Calculated properties

compound & space group & functional & remark & ΔH$_f$ [eV atom⁻¹] & measured \\
\hline
tetragonal Sr$_2$CaCu & P4mm, No. 99 & MS-B86bl & - & 0.07 & - \\
trigonal ZnBr$_2$ (zinc bromide) & P$\bar{3}$m1, No. 164 & r²SCAN+rVV10 & - & -1.18 & ZnBr2 (I41/acd): formation enthalpy = -77 kcal/mol (298 K) \\
monoclinic Ra$_2$YBiO$_6$ & C2/m, No. 12 & hybrid DFT (HSE06) & doubtful: it includes the strain energy of another functional's geometry & -2.46 & - \\
Ca3GeO & Imma & rev-vdW-DF2 & doubtful: it includes the strain energy of another functional's geometry & -1.72 & - \\
trigonal CaLaZn$_3$In & P3m1, No. 156 & MACE-MPA-0 (machine-learned potential) & - & -0.38 & - \\
rhombohedral Cu$_3$VS$_3$Te & R3m, No. 160 & optB88-vdW & - & -0.60 & - \\
tetragonal In$_2$Al$_2$Sb$_3$As & P$\bar{4}$m2, No. 115 & rSCAN & doubtful: it includes the strain energy of another functional's geometry & -0.29 & - \\
orthorhombic In$_3$GaP$_2$As$_2$ & Amm2, No. 38 & DFT (PBEsol) & - & -0.22 & - \\
triclinic Ba$_2$Sn$_3$PbO$_6$ & P1, No. 1 & BEEF-vdW & - & -1.88 & - \\
tetragonal HgCaC$_4$N$_4$S$_4$ & I$\bar{4}$, No. 82 & hybrid DFT (HSE06) & doubtful: it includes the strain energy of another functional's geometry & -0.10 & - \\
ZnIn2SnN4 & I-42m & MACE-MPA-0+D3(BJ) (machine-learned potential) & - & -0.05 & - \\
rhombohedral HgGa$_2$Se$_2$ & R$\bar{3}$m, No. 166 & DFT-LDA & - & -0.38 & - \\
tetragonal LuPtGe$_3$ & I4mm, No. 107 & DFT (PBEsol) & - & -0.49 & - \\
ScNbS4 & P2/c & hybrid DFT (HSE06) & - & -1.31 & - \\
Be2Al2Si2P5N & P1 & DFT (PBEsol) & - & -0.44 & - \\
rhombohedral Y$_5$B & R$\bar{3}$m, No. 166 & OFR2 & doubtful: it includes the strain energy of another functional's geometry & 0.02 & - \\
trigonal Mg$_2$Pd$_3$Sn & P$\bar{3}$m1, No. 164 & OFR2 & - & -0.66 & - \\
LaSeF & R-3m & AM05 & doubtful: it includes the strain energy of another functional's geometry & -2.94 & - \\
orthorhombic Cu$_2$CdSnS$_2$Te$_2$ & Fmm2, No. 42 & BEEF-vdW & - & -0.30 & - \\
trigonal TiCr$_2$SiC$_4$ & P3m1, No. 156 & RPA@r²SCAN & - & 0.22 & - \\
triclinic BaAg$_2$SiS$_3$Se & P1, No. 1 & DFT (PBEsol) & - & -0.89 & - \\
TaV2C2 & R-3m & optB88-vdW & doubtful: it includes the strain energy of another functional's geometry & -0.62 & - \\
monoclinic CaZrHf$_2$O$_7$ & C2, No. 5 & DFT-LDA & doubtful: it includes the strain energy of another functional's geometry & -3.63 & - \\
rhombohedral CuVN$_2$ & R$\bar{3}$m, No. 166 & RPA@r²SCAN & - & -0.09 & - \\
trigonal Ge$_3$S$_2$Se$_4$ & P3m1, No. 156 & r²SCAN+rVV10 & - & -0.22 & - \\
trigonal InGa$_2$AlAs$_4$ & P3m1, No. 156 & hybrid DFT (HSE06) & - & -0.45 & - \\
trigonal HgZn$_3$Se$_3$Te & P3m1, No. 156 & AM05 & doubtful: it includes the strain energy of another functional's geometry & -0.46 & - \\
orthorhombic Y$_4$Se$_3$S$_3$ & Pmc2$_1$, No. 26 & vdW-DF-C09 & doubtful: it includes the strain energy of another functional's geometry & -2.23 & - \\
tetragonal La$_2$InGa & P4/mmm, No. 123 & DFT (r2SCAN) & - & -0.63 & - \\
orthorhombic SrYLiSe$_3$ & Cmcm, No. 63 & DFT (PBEsol) & - & -1.82 & - \\
TaAlCu4 & F-43m & DFT (r2SCAN) & - & 0.05 & - \\
trigonal BaCaZn$_2$Sn$_2$ & P$\bar{3}$m1, No. 164 & PET-OMat-S (machine-learned potential) & - & -0.52 & - \\